First-principles data

the dissociation of adsorbed O$_2$ into 2 O adatoms on Ru(0001) with CO preadsorbed at 9.8 nm⁻² (simulation cell of 1.02 nm² in the surface plane) was studied in optB88-vdW//rev-vdW-DF2 (remark: not checked against measurements), where its reaction energy (each species adsorbed separately) equals -3.32 eV.
O at a vacancy trap on the Ti sublattice of N$_2$TaTi in I4$_1$/amd, tetragonal (O next to 1 Ti and 2 Ta and 3 N, including the vacancy's formation, O taken from O2 gas, removed Ti referred to the pure element) was studied in DFT-r2SCAN (remark: not checked against measurements; the real crystal is probably full of vacancies, unlike this ideal one), where its solution energy (without zero-point energy) equals 0.91 eV and its solution energy (with zero-point energy) equals 0.98 eV.
the reaction Ti(CH3)2Cp2* → Ti(CH2)(CH3)Cp2* + H* on Si-terminated C54-TiSi2(111) precovered with 2.8 (Cp) per nm² (1.82 nm² cell) was studied in harmonic transition-state theory on rev-vdW-DF2 (remark: this method missed its lab check on clean surfaces' barriers; the layer rearranges into a higher form than its reference, and a lower one may exist; any barrier to entering the layer is left out; may be too fast, as any rise to the separated fragments isn't counted), where its log10 of the reaction probability per collision from the gas (300 °C, if the layer doesn't block it) equals -8.1.
Within LAK on r²SCAN geometries, an O atom (bonded to 1 Ga and 2 Zn at 1.84 to 1.96 Å) in amorphous mixed oxide of indium, gallium and zinc in the atomic proportions 1:2:1 (melt-quench model no. 8, without defects) (remark: such values missed their lab check; a learned potential made the glass) is found to have a quadrupole coupling C_Q of ¹⁷O of 4.42 MHz.